Calculated properties

compound  space group  system  theory  remark  result
ferroelectric strontium bismuth tantalate  -  Ir substituting for Bi  HSE  spin-orbit coupling matters here, and is left out; less sure for a partly filled d or f shell; an unsure finite-size correction; the carriers may be the host's own; a charge may not be stable; the host's gap is unsure  (6+/4+) CTL above the VBM 0.54 eV; (6+/4+) CTL below the CBM 3.21 eV
A-type lanthanum sesquioxide  -  zirconium–hafnium complex (Zr_La–Hf_La), in its lowest form at each charge  DD-r²SCAN  not checked against measurements  (2+/0) CTL above the VBM 5.08 eV; pressure derivative of the (+2/0) level position above the valence-band maximum 11 meV/GPa; pressure derivative of the (+2/0) level depth below the conduction-band minimum -8 meV/GPa
wurtzite gallium mononitride  P63mc  lithium–boron complex (Li_Ga–B_Ga), net spin 1 μB at charge +1 and 0 μB at charge 0, in a metastable form at charge 0  HISS  the same atoms are lower as another defect; this method missed its lab check  (1+/0) CTL above the VBM 2.06 eV; (1+/0) CTL below the CBM 2.00 eV
beta-Si3N4  P63/m  Al on Si's site next to a vacancy of N, on the N site with 3 Si neighbours at a mean 1.73 Å, net spin 0 μB at charge 0 and 1 μB at charge -1  r²SCAN  this method missed its lab check  (0/1−) CTL above the VBM 2.91 eV; (0/1−) CTL below the CBM 2.08 eV
zinc-blende gallium monoarsenide  -  beryllium–arsenic complex (Be_Ga–As_Ga), in its lowest form at each charge  DD-r²SCAN  -  (1+/0) CTL above the VBM 0.65 eV; pressure derivative of the (+1/0) level position above the valence-band maximum 15 meV/GPa; pressure derivative of the (+1/0) level depth below the conduction-band minimum 99 meV/GPa
ferroelectric orthorhombic hafnium(IV) oxide  -  oxygen-site nitrogen (N_O), on the O site with 4 Hf neighbours at a mean 2.18 Å, net spin 0 μB at charge +5 and 1 μB at charge +4, in a metastable form at charge +4  DD-r²SCAN  it has rearranged away from the named sites; one charge is never the lowest (negative U); an unsure charge correction; a lower structure may be missing  (5+/4+) CTL above the VBM 4.23 eV; (5+/4+) CTL below the CBM 2.64 eV
sapphire (aluminum(III) oxide)  -  tantalum at an interstitial site (Ta_i), in its lowest form at each charge  DD-r²SCAN  not checked against measurements  (3+/1+) CTL above the VBM 6.34 eV; pressure derivative of the (+3/+1) level position above the valence-band maximum -10 meV/GPa; pressure derivative of the (+3/+1) level depth below the conduction-band minimum 60 meV/GPa
Zn adatom defect in free-standing monolayer WSe2 (2H phase)  -  -  r²SCAN+rVV10 + SOC  such values missed their lab check  (1+/0) CTL above the VBM -0.55 eV; (1+/0) CTL below the CBM 1.96 eV; CTL (+1/0) w.r.t. vacuum -5.63 eV
HfZrO4  Pc  C on O's site, on the O site with 2 Hf + 2 Zr neighbours at a mean 2.19 Å, net spin 0 μB at charge +4 and 1 μB at charge +3, in a metastable form at charge +4  DD-r²SCAN  it has rearranged away from the named sites  (4+/3+) CTL above the VBM 2.74 eV; (4+/3+) CTL below the CBM 3.59 eV
hexagonal boron nitride  -  boron vacancy (V_B), net spin 2 μB at charge -1 and 1 μB at charge -2  HISS  this method missed its lab check  (1−/2−) CTL above the VBM 4.47 eV; (1−/2−) CTL below the CBM 1.79 eV
silicon carbodiimide nitride (Si2CN4)  Aea2  palladium at an interstitial site (Pd_i)  G₀W₀@r²SCAN + r²SCAN relaxation energies  a lower state may be missing; less sure for a partly filled d or f shell; a charge may not be stable; the host's gap may be too narrow; not converged with the cell's size; not checked against measurements  (0/1−) CTL above the VBM 4.76 eV; (1−/2−) CTL above the VBM 4.73 eV
an adatom of Pt on free-standing monolayer 1T-PtS2  -  -  r²SCAN+rVV10 + SOC  such values missed their lab check  (1+/0) CTL above the VBM 0.24 eV; (1+/0) CTL below the CBM 1.77 eV; CTL (+1/0) w.r.t. vacuum -6.36 eV; (0/1−) CTL above the VBM 2.04 eV; (0/1−) CTL below the CBM -0.02 eV; CTL (0/-1) w.r.t. vacuum -4.56 eV
cubic scandium sesquioxide  Ia-3  gold at an interstitial site (Au_i)  G₀W₀@r²SCAN + r²SCAN relaxation energies  a lower state may be missing; spin-orbit coupling matters here, and is left out; less sure for a partly filled d or f shell; an unsure finite-size correction; the host's gap may be too narrow; not converged with the cell's size; not checked against measurements  (4+/3+) CTL above the VBM 0.60 eV; (3+/2+) CTL above the VBM 0.90 eV
wurtzite cadmium monosulfide  P63mc  cadmium-site platinum (Pt_Cd)  DD-RSH-CAM  spin-orbit coupling matters here, and is left out; less sure for a partly filled d or f shell  (1+/0) CTL above the VBM 1.06 eV; (1+/0) CTL below the CBM 1.75 eV; (0/1−) CTL above the VBM 2.19 eV; (0/1−) CTL below the CBM 0.62 eV
quartz (silicon(IV) oxide)  P3221  carbon–carbon complex (C_O–C_O), in its lowest form at each charge  r²SCAN  not checked against measurements  (0/1−) CTL above the VBM 5.00 eV
monoclinic zirconium(IV) oxide  -  fluorine–gallium complex (F_i–Ga_Zr), in its lowest form at each charge  r²SCAN  not checked against measurements  (0/2−) CTL above the VBM 1.23 eV; pressure derivative of the (0/-2) level position above the valence-band maximum -23 meV/GPa; pressure derivative of the (0/-2) level depth below the conduction-band minimum 24 meV/GPa